Simulation summary

r2SCAN predicts that Ga$_{23}$O$_{27}$N$_5$ in #1 has a calculated bandgap energy of 1.46 eV.

r2SCAN gives Al$_8$Si in #139 an Al 3p PDOS per atom integrated over occupied states of 2.0, a band center ε_3p − E$_F$ of occupied Al states of -4.71 eV, a Si 3p PDOS per atom integrated over occupied states of 2.6 and a band center ε_3p − E$_F$ of occupied Si states of -4.44 eV.

r2SCAN+rVV10 predicts that SbSF in #62 has a distance between the nearest antimony and fluorine atoms of 2.29 Å and a distance between the nearest antimony and sulfur atoms of 2.50 Å.

HSE06 gives ScPaTe4 in P2/m a calculated smallest valence-to-conduction band separation at the same k-point of 1.59 eV, a calculated SOC-corrected band gap of 1.32 eV and a calculated E$_g$^dir (with SOC) of 1.46 eV.

r2SCAN predicts that Sr$_3$AlSi$_3$ in #12 has an imaginary dielectric function ε$_2$ (interband only) at 0.5 eV of 17, an imaginary dielectric function ε$_2$ (interband only) at 0.75 eV of 24, an imaginary dielectric function ε$_2$ (interband only) at 1 eV of 15, an imaginary dielectric function ε$_2$ (interband only) at 1.25 eV of 12, an imaginary dielectric function ε$_2$ (interband only) at 1.5 eV of 12 and an imaginary dielectric function ε$_2$ (interband only) at 2 eV of 15.

HSE06 gives MnSbSe$_2$I in #12 a calculated bandgap energy of 1.81 eV.

r2SCAN gives Ag$_2$CoSn$_3$Se$_8$ in #166 a mean atoms-in-molecules (AIM) basin volume for Ag of 23.7 Å³, a mean atoms-in-molecules (AIM) basin volume for Co of 11.6 Å³, a mean atoms-in-molecules (AIM) basin volume for Sn of 17.7 Å³ and a mean atoms-in-molecules (AIM) basin volume for Se of 28.7 Å³.

r2SCAN+rVV10 predicts that CsKB$_2$Br$_8$ in #147 has a density of states effective mass for electrons of 3.6 m_0, an effective density of states in the conduction band at room temperature of 1.7e+20 per cm³, an energy offset of the second conduction band from the first of 0.01 eV, a m$_h$* of 7.5 m_0, an effective hole mass for density of states calculations of 13 m_0 and an effective density of states in the valence band at room temperature of 1.2e+21 per cm³.

r2SCAN predicts that ThRe4P2 in No. 65 has a free-carrier plasma frequency of 2.86 eV, a v$_F$,rms of 4.32 ×10⁵ m/s, an interconnect figure of merit ρλ of 27.5 ×10⁻¹⁶ Ω m², a minimum plasma energy ħω_p of 1.79 eV, a maximum plasma energy ħω_p of 3.31 eV and a ρ$_{0λ}$ along the best axis of 19.5 ×10⁻¹⁶ Ω m².

r2SCAN predicts that Lu4Ru7Ge6 in Im-3m has an abs. cross section per particle volume (small sphere in water, 400–700 nm) of 12 μm²/μm³ and an abs. cross section per particle volume (small sphere in water, 700–1350 nm) of 4.6 μm²/μm³.

r2SCAN+U gives Mg2MnWO6 in No. 14 a m$_e$* of 2.00 m_0.

r2SCAN predicts that Ta6Mn5Ru in Immm has a resistivity × MFP, worst axis of 20.4 ×10⁻¹⁶ Ω m².